First-principles data

InGaO3 in R-3, (0001) surface, 4.7 Å film / PBE+D3 / electron affinity: 3.94 eV
B11 TiAu, neutral Ti-on-Au antisite defect (Ti_Au), 32-atom host supercell / DFT-PBE / mean outward shift of the defect site's first shell of neighbours: -0.011 Å / largest shift of a host atom: 0.073 Å
rhombohedral Al₂O₃(112̄0) surface in R3m, 7.5 Å thin film / DFT-PBEsol / electron affinity: 3.49 eV; vs measured: Al2O3 (amorphous): electron affinity = 3 eV
rhombohedral V₆Bi₃Sb in R3m / MS2 (remark: doubtful: it includes the strain energy of another functional's geometry) / energy of mixing from V3Sb2 and V3Bi2 in the R-3m structure: 14.36 meV/atom
2H-SnS₂, 2D slab, 3 monolayers / DFT (LDA) / ionization energy: 6.72 eV; vs measured: SnS2 (P-3m1): ionisation energy = 6.44 eV (single crystal, 300 K, slight surface contamination, possible band bending, XPS)
GaAlN2 in P3m1, (11-20) surface, 7.9 Å film / HSE06@PBE / ionization energy: 6.56 eV
rhombohedral LaY₂H₆F₃ in R3̄m / SevenNet-l3i5 (machine-learned potential) / energy of formation: -1.69 eV/atom
orthorhombic HfPtSi in Pnma / PET-OMAD-S (machine-learned potential) / energy of formation: -1.17 eV/atom
orthorhombic WMoGeSi₃(010) surface in Amm2, 6.9 Å thin film / DFT-PBEsol / mean distance to the nearest neighbour: 2.544 Å / distance between the film's outermost nuclei: 4.955 Å / shortest distance between two atoms: 2.477 Å
SnSiS₂Se₂, 2D slab / DFT-r2SCAN (remark: doubtful) / electron affinity: 5.75 eV
hexagonal ordered Hf₀.₅Zr₀.₅ in P6̄m2, neutral Hf vacancy (V_Hf), 36-atom host supercell / optB88-vdW / density of states within about 0.4 eV of the Fermi level: 1.040 states/eV per atom
CsCl-type TlI in Pm-3m, (110) surface, 14.9 Å film / HSE06@PBE / theoretical smallest direct gap: 2.554 eV; vs measured: bulk TlI (Cmcm): band gap = 2.8 eV
trigonal ordered In₀.₇₅Al₀.₂₅N in P3m1, C at the N position (C_N) (site 3 of 4), 25% C doping / rSCAN (remark: doubtful) / net spin moment of the cell: 0.235 μB / largest spin moment on one atom: 0.078 μB
rhombohedral SiC(112̄0) surface in R3̄m, 9.3 Å thin film / non-SCC DFTB (tight binding) / surface energy: 2.34 J/m2; vs measured: SiC (phase not stated): mean surface energy = 2.8 J/m² (ceramic)
B6P in R-3m, neutral P vacancy, 28-atom cell / DFT (LDA) (remark: doubtful: the moment doesn't fit the electron count, so bands are partly filled on this k-mesh) / net spin moment of the cell: 0.830 μB / largest spin moment on one atom: 0.194 μB
rhombohedral La₅YO₉ in R3, P at the O position (P_O) (site 2 of 5), 1 out of 18 / DFT-PBEsol / theoretical widest gap near the Fermi level: 2.369 eV / theoretical gap between filled and empty levels: 0.000 eV